monoclinic MgZn₂SSe₂ [Cm]
functional: PET-MAD-S 1.6 (machine-learned potential)
lowest optical phonon at the zone centre (negative if imaginary): 74.39 cm⁻¹
mean lattice thermal conductivity at 300 K: 13.02 W/(m K)
mean lattice thermal conductivity at 300 K with a single isotope of each element: 13.68 W/(m K)

monoclinic In₂GaAlP₃As [Cm]
functional: MACE-MPA-0 (machine-learned potential)
lowest optical phonon at the zone centre (negative if imaginary): 66.60 cm⁻¹

rhombohedral PbRhCl₆ [R3̄m]
functional: r2SCAN
lowest optical phonon at the zone centre (negative if imaginary): -30.82 cm⁻¹

rhombohedral AuAgF₆ [R3̄]
functional: HSE06
lowest optical phonon at the zone centre (negative if imaginary): 40.80 cm⁻¹